dihafnium silicide (I4/mcm)
functional: r²SCAN+D3(BJ)+SOC
electronic density of states near the Fermi level (within about 0.4 eV): 0.400 states/eV per atom

ScTiSnN (P6$_3$mc), (10-10) surface plane, d$_{slab}$ = 13.7 Å
functional: HSE06
remark: doubtful: it includes the strain energy of another functional's geometry
E$_{surf}$: 1.90 J m-2

Sc$_2$WBiO$_8$ (Cmmm), (010) surface plane, d$_{slab}$ = 6.9 Å
functional: TASK
electronic density of states near the Fermi level (within about 0.2 eV): 0.135 states/eV per atom

lutetium oxyselenide (P6$_3$/mmc), neutral missing Se atom, 30-site supercell, all Δμ = 0 relative to the elemental phases
functional: SOGGA
remark: doubtful: it includes the strain energy of another functional's geometry
defect formation energy: 4.34 eV